First-principles data

At the harmonic transition-state theory on rev-vdW-DF2 level, the reaction CH3CHCH2N(CH3)CH3* → CH3CHCHN(CH3)CH3* + H* on Al/Cu-terminated θ-CuAl2(101) (remark: this method missed its lab check on barriers) shows a 200 °C forward rate constant, log10(k/s⁻¹) of 4.2, a 300 °C forward rate constant, log10(k/s⁻¹) of 6.0, a 400 °C forward rate constant, log10(k/s⁻¹) of 7.3 and a log10 of the reverse reaction rate per site in s⁻¹ at unit coverages and 300 °C of 7.4.
At the harmonic transition-state theory on rev-vdW-DF2 level, the reaction (Cp)* → cyclo[CCHCHCHCH]* + H* on Co/Si-terminated CoSi(100) precovered with 15.4 Si per nm² (slab cell with a surface area of 1.17 nm²) (remark: this method missed its lab check on clean surfaces' barriers; the surface itself rearranges; the layer rearranges into a higher form than its reference, and a lower one may exist) shows a 200 °C forward rate constant, log10(k/s⁻¹) of -2.8, a 300 °C forward rate constant, log10(k/s⁻¹) of 0.1, a 400 °C forward rate constant, log10(k/s⁻¹) of 2.2 and a log10 of the reverse reaction rate per site in s⁻¹ at unit coverages and 300 °C of 0.7.
According to harmonic transition-state theory on r2SCAN+rVV10//rev-vdW-DF2, the dissociation of adsorbed Ru(C2H5)Cl(CO)3 into adsorbed Ru(C2H4)Cl(CO)3 and H on the Al/Ru-terminated RuAl(110) surface (remark: the same calculation in rev-vdW-DF2 missed its lab check on barriers; a ligand is bound by another atom than usual; the slab's lower magnetic state isn't used) has a 200 °C forward rate constant, log10(k/s⁻¹) of -1.9, a 300 °C forward rate constant, log10(k/s⁻¹) of 0.5, a 400 °C forward rate constant, log10(k/s⁻¹) of 2.2 and a log10 of the reverse reaction rate per site in s⁻¹ at unit coverages and 300 °C of -4.2.
According to harmonic transition-state theory on RPBE//rev-vdW-DF2, the reaction Rh(cod)(Cp)* → Rh(cyclo[CCHCHCHCH])(cod)* + H* on Rh(211) precovered with 11.2 H per nm² (1.78 nm² cell, cod: 1,5-cyclooctadiene) (remark: an adsorbate's ring lies on the surface, and has nearly left its metal; may be too fast, as any rise to the separated fragments isn't counted; the reactant is unbound in this method, so this means little) has a 200 °C forward rate constant, log10(k/s⁻¹) of -5.3, a 300 °C forward rate constant, log10(k/s⁻¹) of -2.1 and a 400 °C forward rate constant, log10(k/s⁻¹) of 0.1.
According to harmonic transition-state theory on rev-vdW-DF2, Hf(NH3)Br3* → HfBr3* + NH3* on Hf/N-terminated HfN(100) (remark: this method missed its lab check on barriers) has a 200 °C forward rate constant, log10(k/s⁻¹) of 5.2, a 300 °C forward rate constant, log10(k/s⁻¹) of 6.5 and a 400 °C forward rate constant, log10(k/s⁻¹) of 7.5.
According to harmonic transition-state theory on rev-vdW-DF2, the dissociation of adsorbed SiClI3 into adsorbed SiI3 and Cl on the Co/Si-terminated CoSi2(110) surface (remark: this method missed its lab check on barriers; a lower path, on which other bonds change too, may exist) has a 200 °C forward rate constant, log10(k/s⁻¹) of 8.0, a 300 °C forward rate constant, log10(k/s⁻¹) of 8.9, a 400 °C forward rate constant, log10(k/s⁻¹) of 9.5, a log10 of the reverse reaction rate per site in s⁻¹ at unit coverages and 300 °C of -1.0 and a log10 of the probability of reaction per surface impingement from the gas at 300 °C of 0.0.
According to harmonic transition-state theory on optB88-vdW//rev-vdW-DF2, the reaction Ru(cymene)(chd)* → Ru(chd)* + cymene* on Ru(0001) precovered with 5.7 NH per nm² (1.59 nm² cell, chd: 1,3-cyclohexadiene, cymene: p-cymene) (remark: the same calculation in rev-vdW-DF2 missed its lab check on clean surfaces' barriers; the path may rise further; only an estimate, as no saddle converged; may be too fast, as any rise to the separated fragments isn't counted) has a 200 °C forward rate constant, log10(k/s⁻¹) of 1.1, a 300 °C forward rate constant, log10(k/s⁻¹) of 3.0 and a 400 °C forward rate constant, log10(k/s⁻¹) of 4.3.
At the harmonic transition-state theory on RPBE//rev-vdW-DF2 level, the reaction Co(CH2CHCH2)(CO)3* → Co(CO)3* + CH2CHCH2* on Co(0001) (remark: a ligand is bound by another atom than usual; it probably has a faster way to split) shows a 200 °C forward rate constant, log10(k/s⁻¹) of 11.7, a 300 °C forward rate constant, log10(k/s⁻¹) of 12.0, a 400 °C forward rate constant, log10(k/s⁻¹) of 12.2 and a log10 of the reverse reaction rate per site in s⁻¹ at unit coverages and 300 °C of 7.5.
According to harmonic transition-state theory on RPBE//rev-vdW-DF2, the reaction Ti(N(CH3)2)3(Cp)* → Ti(CH3NCH2)(N(CH3)2)2(Cp)* + H* on Si-terminated C54-TiSi2(111) precovered with 4.4 I per nm² (1.82 nm² cell) (remark: may be too fast, as any rise to the separated fragments isn't counted; the reactant is unbound in this method, so this means little) has a 200 °C forward rate constant, log10(k/s⁻¹) of -1.5, a 300 °C forward rate constant, log10(k/s⁻¹) of 0.7 and a 400 °C forward rate constant, log10(k/s⁻¹) of 2.3.
According to harmonic transition-state theory on RPBE//rev-vdW-DF2, I transfer from adsorbed SiF2I2 to the Ni/Si-terminated NiSi(010) surface (unit cell with b < a < c) to give SiF2I* and I* (remark: the reactant is unbound in this method, so this means little) has a 200 °C forward rate constant, log10(k/s⁻¹) of 10.4, a 300 °C forward rate constant, log10(k/s⁻¹) of 10.7 and a 400 °C forward rate constant, log10(k/s⁻¹) of 11.0.
At the harmonic transition-state theory on rev-vdW-DF2 level, NHNH* → 2 NH* on Pt(111) (remark: this method missed its lab check on barriers) shows a 200 °C forward rate constant, log10(k/s⁻¹) of -1.1, a 300 °C forward rate constant, log10(k/s⁻¹) of 1.4, a 400 °C forward rate constant, log10(k/s⁻¹) of 3.2, a log10 of the reverse reaction rate per site in s⁻¹ at unit coverages and 300 °C of -9.3 and a log10 of the probability of reaction per surface impingement from the gas at 300 °C of -2.5.
According to harmonic transition-state theory on RPBE//rev-vdW-DF2, AlH(CH3)2* dissociation to AlH(CH3)* and CH3* on the Al-terminated Al3Ta(110) surface at a precoverage of 5.7 I nm⁻² (slab cell with a surface area of 1.4 nm²) (remark: an adsorbed state may be short-lived; the layer rearranges into a higher form than its reference, and a lower one may exist; only an estimate, as no saddle converged; further bonds break past the saddle) has a 200 °C forward rate constant, log10(k/s⁻¹) of 4.4, a 300 °C forward rate constant, log10(k/s⁻¹) of 5.6 and a 400 °C forward rate constant, log10(k/s⁻¹) of 6.4.
According to harmonic transition-state theory on rev-vdW-DF2, MoOCl4* → MoCl4* + O* on Mo(321) precovered with 16.2 B/nm² (slab cell with a surface area of 1.11 nm²) (remark: this method missed its lab check on clean surfaces' barriers; it may split as it lands; the search may have missed a lower arrangement of the layer; the barrier may be far too high, as the top wasn't joined to the reactant; no saddle, as the path falls straight to the products; may be too fast, as any rise to the separated fragments isn't counted) has a 200 °C forward rate constant, log10(k/s⁻¹) of 6.5, a 300 °C forward rate constant, log10(k/s⁻¹) of 7.5 and a 400 °C forward rate constant, log10(k/s⁻¹) of 8.2.
At the harmonic transition-state theory on r2SCAN+rVV10//rev-vdW-DF2 level, the reaction Hf(N(CH3)2)3(Cp)* → Hf(CH3NCH2)(N(CH3)2)2(Cp)* + H* on Si-terminated HfSi(210) (axes b < c < a) (remark: the same calculation in rev-vdW-DF2 missed its lab check on barriers; DFT didn't follow the whole path) shows a 200 °C forward rate constant, log10(k/s⁻¹) of 4.1, a 300 °C forward rate constant, log10(k/s⁻¹) of 5.4, a 400 °C forward rate constant, log10(k/s⁻¹) of 6.4, a log10 of the reverse reaction rate per site in s⁻¹ at unit coverages and 300 °C of 2.5 and a log10 of the probability of reaction per surface impingement from the gas at 300 °C of -0.3.
At the harmonic transition-state theory on rev-vdW-DF2 level, the reaction Al(N(CH3)2)(MeCp)* → Al(N(CH3)2)* + (MeCp)* on Al-terminated D023-ZrAl3(110) (remark: this method missed its lab check on barriers) shows a 200 °C forward rate constant, log10(k/s⁻¹) of 6.4, a 300 °C forward rate constant, log10(k/s⁻¹) of 7.5, a 400 °C forward rate constant, log10(k/s⁻¹) of 8.3 and a log10 of the reverse reaction rate per site in s⁻¹ at unit coverages and 300 °C of 11.0.
According to harmonic transition-state theory on RPBE//rev-vdW-DF2, the surface reaction SiH2I2(a) → SiH2I(a) + I(a) on the Si termination of TaSi2(10-12) in the presence of 11.8 preadsorbed Si atoms per nm² (slab cell with a surface area of 1.53 nm²) (remark: the reactant is unbound in this method, so this means little) has a 200 °C forward rate constant, log10(k/s⁻¹) of 5.4, a 300 °C forward rate constant, log10(k/s⁻¹) of 6.7 and a 400 °C forward rate constant, log10(k/s⁻¹) of 7.5.
At the harmonic transition-state theory on RPBE//rev-vdW-DF2 level, the reaction SiH3Cl* → SiH2Cl* + H* on Si-terminated Mo3Si(110) precovered with 3.7 PF3 per nm² (1.35 nm² cell) (remark: the layer rearranges into a higher form than its reference, and a lower one may exist; the reactant is unbound in this method, so this means little) shows a 200 °C forward rate constant, log10(k/s⁻¹) of 10.8, a 300 °C forward rate constant, log10(k/s⁻¹) of 11.2 and a 400 °C forward rate constant, log10(k/s⁻¹) of 11.6.
According to harmonic transition-state theory on RPBE//rev-vdW-DF2, the reaction Ir(Me-amd)(CO)2* → Ir(Me-amd)(CO)* + CO* on Ir(111) precovered with 1.9 Me-amd per nm² (1.61 nm² cell, Me-amd: N,N'-dimethylacetamidinate) (remark: may be too fast, as any rise to the separated fragments isn't counted; the reactant is unbound in this method, so this means little) has a 200 °C forward rate constant, log10(k/s⁻¹) of 11.4, a 300 °C forward rate constant, log10(k/s⁻¹) of 11.6 and a 400 °C forward rate constant, log10(k/s⁻¹) of 11.8.
According to harmonic transition-state theory on rev-vdW-DF2, the reaction Al(C2H5)Cl* → AlCl* + C2H5* on Al-terminated Ni2Al3(10-11) (remark: this method missed its lab check on barriers; the barrier may be too low, as DFT didn't follow the whole path) has a 200 °C forward rate constant, log10(k/s⁻¹) of 8.6, a 300 °C forward rate constant, log10(k/s⁻¹) of 9.3, a 400 °C forward rate constant, log10(k/s⁻¹) of 9.7 and a log10 of the reverse reaction rate per site in s⁻¹ at unit coverages and 300 °C of 5.4.
At the harmonic transition-state theory on r2SCAN+rVV10//rev-vdW-DF2 level, the reaction NiCp(NO)* → Ni(cyclo[CCHCHCHCH])(NO)* + H* on Al/Ni-terminated NiAl(110) precovered with 22.4 Ni per nm² (slab cell with a surface area of 0.94 nm²) (remark: the same calculation in rev-vdW-DF2 missed its lab check on clean surfaces' barriers; the surface itself rearranges; may include the slab's own magnetism; the layer rearranges into a higher form than its reference, and a lower one may exist; an adsorbed state may be short-lived; may be too fast, as any rise to the separated fragments isn't counted) shows a 200 °C forward rate constant, log10(k/s⁻¹) of 4.1, a 300 °C forward rate constant, log10(k/s⁻¹) of 5.7 and a 400 °C forward rate constant, log10(k/s⁻¹) of 6.8.
According to harmonic transition-state theory on RPBE//rev-vdW-DF2, the reaction Zr(CH3O)(MeCp)2(CH3)* + H* → Zr(MeCp)2(CH3)* + CH3OH* on Si-terminated ZrSi2(021) (axes c < a < b) (remark: only an estimate, as no saddle converged) has a base-10 logarithm of the per-site forward rate constant in s⁻¹ at 200 °C and unit coverages of -8.9, a base-10 logarithm of the per-site forward rate constant in s⁻¹ at 300 °C and unit coverages of -5.1, a base-10 logarithm of the per-site forward rate constant in s⁻¹ at 400 °C and unit coverages of -2.5 and a log10 of the reverse reaction rate per site in s⁻¹ at unit coverages and 300 °C of 8.6.
According to harmonic transition-state theory on rev-vdW-DF2, the reaction SiH3N(CH3)2* → N(CH3)2* + SiH3* on Si-terminated NbSi2(10-12) precovered with 6.5 Br per nm² (1.53 nm² cell) (remark: this method missed its lab check on clean surfaces' barriers; the surface itself rearranges; may be too fast, as any rise to the separated fragments isn't counted) has a 200 °C forward rate constant, log10(k/s⁻¹) of -9.4, a 300 °C forward rate constant, log10(k/s⁻¹) of -6.2, a 400 °C forward rate constant, log10(k/s⁻¹) of -3.9 and a log10 of the unblocked reaction probability per gas-surface encounter at 300 °C (no blocking by the layer) of -18.9.
According to harmonic transition-state theory on optB88-vdW//rev-vdW-DF2, SiH3Cl* → SiH2Cl* + H* on Mo-precovered, Si-terminated tetragonal MoSi2(112) (19.4 Mo/nm²) (slab cell with a surface area of 1.24 nm²) (remark: the same calculation in rev-vdW-DF2 missed its lab check on clean surfaces' barriers; an adsorbed state may be short-lived; it may split as it lands; the path may rise further; only an estimate, as no saddle converged) has a 200 °C forward rate constant, log10(k/s⁻¹) of 10.4, a 300 °C forward rate constant, log10(k/s⁻¹) of 10.7 and a 400 °C forward rate constant, log10(k/s⁻¹) of 11.0.
At the harmonic transition-state theory on r2SCAN+rVV10//rev-vdW-DF2 level, Mo–ring bond cleavage on Si-terminated Mo5Si3(110) (Mo(cyclo[CCHCHCHCHCH])* → Mo* + cyclo[CCHCHCHCHCH]*) (remark: the same calculation in rev-vdW-DF2 missed its lab check on barriers; DFT didn't follow the whole path; the saddle is mainly another motion than the bond's breaking) shows a 200 °C forward rate constant, log10(k/s⁻¹) of -13.2, a 300 °C forward rate constant, log10(k/s⁻¹) of -8.5, a 400 °C forward rate constant, log10(k/s⁻¹) of -5.2 and a log10 of the reverse reaction rate per site in s⁻¹ at unit coverages and 300 °C of 3.9.